TeI4 (I41/amd), +1.2% biaxial strain in the (001) plane; HSE06+D3; out-of-plane strain ε<sub>⊥</sub> for the (001) orientation: -0.936 %
MoRh (P4/mmm), -0.8% biaxial strain in the (001) plane; r²SCAN; out-of-plane strain ε<sub>⊥</sub> for the (001) orientation: 0.677 %
CoAg<sub>2</sub>Cu<sub>2</sub> (I4/mmm, no. 139), +1% biaxial strain in the (001) plane; PBEsol; out-of-plane strain ε<sub>⊥</sub> for the (001) orientation: -1.706 %
Hf<sub>2</sub>OCl<sub>5</sub> (I4/mmm, no. 139), +1% biaxial strain in the (001) plane; r²SCAN; out-of-plane strain ε<sub>⊥</sub> for the (001) orientation: -0.259 %
VPd3 (Pm-3m), -1% biaxial strain in the (001) plane; r²SCAN (remark: doubtful: the run may have ended in a false, metastable or unconverged electronic or spin state); out-of-plane strain ε<sub>⊥</sub> for the (001) orientation: 1.394 %
Sr<sub>3</sub>Cu<sub>2</sub>Fe<sub>2</sub>O<sub>5</sub>S<sub>2</sub> (I4/mmm, no. 139), -1% biaxial strain in the (001) plane; r²SCAN; out-of-plane strain ε<sub>⊥</sub> for the (001) orientation: 0.992 %
Tl<sub>2</sub>MnSnTe<sub>4</sub> (I-42m, no. 121), -2% biaxial strain in the (001) plane; r²SCAN; out-of-plane strain ε<sub>⊥</sub> for the (001) orientation: 1.088 %
Ti<sub>2</sub>Ru<sub>4</sub>Ni<sub>2</sub>Al<sub>3</sub>Si (I4mm, no. 107), -1% biaxial strain in the (001) plane; r²SCAN; out-of-plane strain ε<sub>⊥</sub> for the (001) orientation: 0.641 %
Li<sub>2</sub>MnCl<sub>4</sub> (I-42m, no. 121), +0.8% biaxial strain in the (001) plane; PBEsol; out-of-plane strain ε<sub>⊥</sub> for the (001) orientation: -1.046 %
Ti2CrN3 (I4/mmm), -0.75% biaxial strain in the (001) plane; PBEsol; out-of-plane strain ε<sub>⊥</sub> for the (001) orientation: 0.339 %
FeCo2Ge (P4/mmm), +0.8% biaxial strain in the (001) plane; PBEsol; out-of-plane strain ε<sub>⊥</sub> for the (001) orientation: -1.140 %
YSc<sub>2</sub>Pd<sub>3</sub> (P4/mmm, no. 123), +1.6% biaxial strain in the (001) plane; r²SCAN; out-of-plane strain ε<sub>⊥</sub> for the (001) orientation: -1.238 %
Au<sub>4</sub>Zn<sub>2</sub>Al (I4/mmm, no. 139), +1.6% biaxial strain in the (001) plane; r²SCAN; out-of-plane strain ε<sub>⊥</sub> for the (001) orientation: -2.731 %
V3B2 (P4/mbm), +0.8% biaxial strain in the (001) plane; r²SCAN; out-of-plane strain ε<sub>⊥</sub> for the (001) orientation: -0.479 %
LaPtIn<sub>4</sub>Ga<sub>2</sub> (P4/mmm, no. 123), +3% biaxial strain in the (001) plane; r²SCAN; out-of-plane strain ε<sub>⊥</sub> for the (001) orientation: -2.868 %
BaMg<sub>2</sub>LaFe (P4/mmm, no. 123), +1% biaxial strain in the (001) plane; r²SCAN; out-of-plane strain ε<sub>⊥</sub> for the (001) orientation: -0.380 %
CuPTe3 (P42/mnm, no. 136), biaxially strained by -1.5% in the (001) plane; r²SCAN; out-of-plane strain ε<sub>⊥</sub> for the (001) orientation: 1.556 %
Nb<sub>3</sub>MoRu<sub>2</sub> (P4/mmm, no. 123), +1% biaxial strain in the (001) plane; r²SCAN; out-of-plane strain ε<sub>⊥</sub> for the (001) orientation: -0.795 %
Hf<sub>5</sub>Bi<sub>4</sub> (I4/m, no. 87), -0.8% biaxial strain in the (001) plane; r²SCAN; out-of-plane strain ε<sub>⊥</sub> for the (001) orientation: 0.819 %
Co<sub>4</sub>PtAl<sub>5</sub> (P4/mmm, no. 123), -0.8% biaxial strain in the (001) plane; r²SCAN; out-of-plane strain ε<sub>⊥</sub> for the (001) orientation: 0.806 %
Sn4GeTe5 (I4), +2% biaxial strain in the (001) plane; r²SCAN; out-of-plane strain ε<sub>⊥</sub> for the (001) orientation: -0.026 %
D023 MnPd<sub>3</sub> (I4/mmm, no. 139), -4.5% biaxial strain in the (001) plane; r²SCAN; out-of-plane strain ε<sub>⊥</sub> for the (001) orientation: 6.093 %
ScMn<sub>2</sub>Al<sub>5</sub> (I4/mmm, no. 139), -0.8% biaxial strain in the (001) plane; r²SCAN; out-of-plane strain ε<sub>⊥</sub> for the (001) orientation: 0.335 %
Ca<sub>7</sub>Bi<sub>3</sub>O<sub>2</sub> (I4/mmm, no. 139), +0.8% biaxial strain in the (001) plane; r²SCAN; out-of-plane strain ε<sub>⊥</sub> for the (001) orientation: -1.168 %
Ta4Ru2NiAl9 (P4mm), -3% biaxial strain in the (001) plane; r²SCAN; out-of-plane strain ε<sub>⊥</sub> for the (001) orientation: 4.307 %
CoPt<sub>7</sub> (I4/mmm, no. 139), +1.6% biaxial strain in the (001) plane; PBEsol; out-of-plane strain ε<sub>⊥</sub> for the (001) orientation: -1.899 %
ordered Sc<sub>0.6</sub>Ga<sub>0.4</sub>N (I-4m2, no. 119), -1.2% biaxial strain in the (001) plane; r²SCAN; out-of-plane strain ε<sub>⊥</sub> for the (001) orientation: 1.449 %
Ti<sub>4</sub>O<sub>5</sub> (I4/m, no. 87), -2% biaxial strain in the (001) plane; r²SCAN; out-of-plane strain ε<sub>⊥</sub> for the (001) orientation: 0.867 %
SrPtGe<sub>3</sub> (I4mm, no. 107), -4.5% biaxial strain in the (001) plane; r²SCAN; out-of-plane strain ε<sub>⊥</sub> for the (001) orientation: 4.533 %
IrCuZnGa (I-4m2, no. 119), +1.2% biaxial strain in the (001) plane; r²SCAN; out-of-plane strain ε<sub>⊥</sub> for the (001) orientation: -1.718 %
YAlO<sub>2</sub>S (P4mm, no. 99), -1.2% biaxial strain in the (001) plane; HSE06; out-of-plane strain ε<sub>⊥</sub> for the (001) orientation: 0.820 %
CoCuAuNi<sub>2</sub> (P4mm, no. 99), +1.6% biaxial strain in the (001) plane; PBEsol; out-of-plane strain ε<sub>⊥</sub> for the (001) orientation: -2.789 %